Calculated properties

At the r2SCAN level, a neutral K interstitial in KTiF2Cl2 (P4/mmm) (24-atom cell) shows a largest atomic shift in the host crystal of 1.923 angstrom.
According to r2SCAN, a neutral C interstitial defect (Cᵢ) in Mg₂YAg (F4̄3m) (32-atom simulation cell) has a largest atomic shift in the host crystal of 0.401 angstrom.
According to r2SCAN, a neutral native Bi interstitial (Biᵢ) in Sc₁₀Ga₃Bi₃ (P6̄2m) (32-atom simulation cell) has a largest atomic shift in the host crystal of 3.501 angstrom.
At the r2SCAN level, a neutral native O interstitial (Oᵢ) in ScBiRu₂O₆ (R3) (30-atom simulation cell) shows a largest atomic shift in the host crystal of 1.061 angstrom.
At the r²SCAN+D3(BJ) level, a neutral native Cu interstitial (Cuᵢ) in dicopper telluride (C2/m) (24-atom simulation cell) shows a largest atomic shift in the host crystal of 0.065 angstrom.
According to r2SCAN, a neutral native Ge interstitial (Geᵢ) in La₅Ge₂Sb (Fmmm) (32-atom simulation cell) has a largest atomic shift in the host crystal of 0.770 angstrom.
According to rVV10, a neutral Cu interstitial defect (Cuᵢ) in tin dichloride (C2/m) (27-atom simulation cell) has a largest atomic shift in the host crystal of 1.546 angstrom.
According to r2SCAN, a neutral In interstitial in In3PAsSb (P-4m2) (24-atom cell) has a largest atomic shift in the host crystal of 1.893 angstrom.